First-principles data

Compound	Space group	Case	Method	Remark	¹¹B Fermi contact term A_iso [MHz]	Dipolar hyperfine coupling T of ¹¹B (A∥ = a_iso + 2T) [MHz]	Nuclear quadrupole coupling constant of ¹¹B [MHz]	Voronoi atomic spin population ρ [electrons]
BN	F-43m	Si on B's site, charge 0, spin 1/2, about C3v symmetry, nucleus: B with 4 N at 1.54 to 1.57 Å, 2.61 Å from the atom with the most spin, mean of 6 alike	PBEsol on HSE06 geometries	this charge is never the stable one; the cell is far too small for this state	-0.21	0.56	0.49	0.010